Simulation summary

At the r2SCAN level, a Zn atom (bonded to 4 O at 1.93 to 2.13 Å) in amorphous InGaZnO4 (defect-free, quenched sample 4) (remark: such values missed their lab check; a learned potential made the glass) shows a nuclear quadrupole coupling constant C_Q of ⁶⁷Zn of 23.4 MHz and an asymmetry ηQ of the quadrupole coupling tensor of 0.41.